Simulation summary

Within PET-OMat-S (machine-learned potential), Pt4Mg5Ga (C2/m) is found to have a transverse speed of sound in a polycrystal of 2.002 km/s and an elastic Debye temperature of 253.0 K. Neutral V_{Sb} in Zr6IrSb2 (zirconium iridium antimonide) (P31m) (supercell size: 27 atoms) was studied in DFT (r2SCAN), where its mean outward shift of the defect site's first shell of neighbours equals 0.012 Å and its largest shift of a host atom equals 0.095 Å. Within DFT (r2SCAN), Ni5InTe (nickel indium telluride) (P4/mmm) is found to have a lattice constant a of 3.731 Å and a lattice constant c of 7.024 Å. The (110) surface plane of Sc5SiS4 (I4/m) (film thickness 11.6 Å) was studied in DFT (r2SCAN), where its surface energy equals 0.9 J/m2. Within hybrid DFT (HSE06), P_{Se} (3-fold site) in RbTlCdSe2 (rubidium thallium cadmium selenide) (C2/m) (1 out of 12) is found to have a computed widest gap near the Fermi level of 1.012 eV, a computed gap between filled and empty levels of 0.915 eV, a net spin moment of the cell of 1 μB and a largest spin moment on one atom of 0.386 μB. P_{N} (site 7 of 7) in V2W6CN7 (P3m1) (4.76% P-doped) was studied in r²SCAN-L, where its density of states within about 0.4 eV of the Fermi level equals 0.452 states/eV per atom. Within HSE12s, neutral O_{i} in Zr3C2Si (P63/mmc) (supercell size: 36 atoms) is found to have a density of states within about 0.4 eV of the Fermi level of 0.250 states/eV per atom. PtPdAgB (platinum palladium silver boride) (R3m) was studied in DFT (PBEsol) (remark: without LO-TO splitting), where its highest zone-center phonon frequency equals 515 cm-1. Within hybrid DFT (HSE06), C2SiGe5 (Pm) is found to have a computed band gap of 0.0 eV. Within DFT (PBEsol), the Cr-Pt-Au compound Cr3Pt2Au3 (Cmmm) (remark: not the ground state; doubtful: it relaxed to a cell whose proportions differ from the given one's by over 8%) is found to have a formation energy of 0.1 eV/atom. Within DFT (r2SCAN), the (110) surface plane of Sc-Pd-Ni compound Sc3PdNi2 (P4/mmm) (film thickness 8.9 Å) is found to have a work function of 3.6 eV. Fe substituting for Pt (13-fold site) in Pt2PdGe (Fmmm) (1 in 16) was studied in r²SCAN+rVV10, where its density of states within about 0.4 eV of the Fermi level equals 0.358 states/eV per atom, its spin polarisation near the Fermi level equals -16.42 %, its net spin moment of the cell equals 3.004 μB and its largest spin moment on one atom equals 3.129 μB.